compound	space group	theory	average linear thermal expansion coefficient at room temperature (PBEsol) [10⁻⁶/K]	average linear thermal expansion coefficient from 300 to 1000 K calculated with PBEsol [10⁻⁶/K]	average Grüneisen parameter at room temperature (PBEsol)
rhombohedral ordered Sn0.2Ge0.8Te	R3m	PBEsol, quasi-harmonic to first order	11.2	11.3	0.96